DFT results

With r2SCAN, we obtain for ScRh4ZnAl2 [P4/mmm] a V/N of 14.0 Å³/atom. Calculations on NbVO5 [P21/c] with r2SCAN yield a per-atom electron population of the occupied Nb(4d) states of 2.4, a band center ε_4d − E_VBM of occupied Nb states of -3.65 eV, a per-atom electron population of the occupied V(3d) states of 2.9, a band center ε_3d − E_VBM of occupied V states of -3.20 eV, a per-atom electron population of the occupied O(2p) states of 4.8 and a band center ε_2p − E_VBM of occupied O states of -2.21 eV. With r2SCAN, we obtain for ScIr2Si2 [P4/nmm] a bulk modulus B0 of 203 GPa. With r2SCAN+rVV10, we obtain for La4CBi2 [I4/mmm] a g(EF) of 0.78 per eV per atom. Calculations on CsAgO [I4/mmm] with r2SCAN+rVV10 yield a computed direct gap Eg^dir of 1.80 eV. With r2SCAN, we obtain for Y4SnC2S [P-6m2] a Sn-site Vzz of -40.7 ×10²¹ V/m², an EFG asymmetry (Sn) of 0.00, a C-site Vzz of 0.44 ×10²¹ V/m², an EFG asymmetry (C) of 0.00, a S-site Vzz of 1.83 ×10²¹ V/m² and an EFG asymmetry (S) of 0.00. Calculations on Cr2FeCo9 [P4/mmm] with r2SCAN yield a dNN(Co–Co) of 2.50 Å, a shortest Cr–Co bond length of 2.50 Å and a shortest Fe–Co bond length of 2.50 Å. With r2SCAN+U+rVV10, we obtain for CsIn2CrCl6 [Pmn21] a mean Cs Bader volume of 38.5 Å3, a mean In Bader volume of 31.3 Å3, a mean Cr Bader volume of 9.2 Å3 and a mean Cl Bader volume of 29.1 Å3. Calculations on BiAsTe3 [P21/m] with r2SCAN+rVV10 yield an electron density-of-states effective mass of 0.97 m_0, a Nc at room temperature of 2.4e+19 cm^-3, an E_CB2 − E_CB1 of 0.27 eV, an effective mass (holes) of 0.54 m_0, a density-of-states mass md* for holes of 1.9 m_0 and a valence-band effective DOS at room temperature of 6.7e+19 cm^-3. Calculations on Tl3Ac3US8 [R-3m] with r2SCAN+rVV10 yield a hole eff. mass (ab plane) of 2.1 m_0 and a hole eff. mass (c direction) of 8.0 m_0. Calculations on Ba2Cu3ScO6 [P4/mmm] with r2SCAN shifted to the HSE06 gap yield a refractive index n (λ → ∞) of 2.21, an ε∞ of 4.87, an index of refraction at 589 nm of 2.33, an optical birefringence (λ → ∞) of 0.342, a 589 nm birefringence of 0.449 and an optical absorption edge at 1 μm⁻¹ (direct transitions only) of 3.45 eV. Calculations on Ag5PTe4Br2 [Amm2] with r2SCAN+rVV10 yield a computed lowest direct bandgap including spin-orbit interaction of 0.94 eV. With r2SCAN, we obtain for LaPdF7 [P21/c] an average electron effective mass of 16.00 m_0. With r2SCAN+rVV10, we obtain for SbS2 [C2/m] a shear modulus of 21.2 GPa, a modulus of elasticity of 52.7 GPa, a transverse contraction ratio of 0.24, a crystal density of 4.42 g/cm³, a bulk modulus −V(∂P/∂V) of 32.3 GPa and a universal anisotropy factor AU of 0.78. With r2SCAN with spin–orbit coupling, we obtain for NaBaMoN3 [C2/c] a spin-splitting energy ΔE (VB) of 0.00 meV, a spin-splitting parameter α of the valence band of 0.00 eV Å, a spin-orbit-induced spin splitting in the conduction band of 0.00 meV and a spin-splitting coefficient α for conduction electrons of 0.00 eV Å. With r2SCAN+rVV10, we obtain for CsNaZnCl4 [P21/m] a splitting of the top two valence bands of 0.11 eV.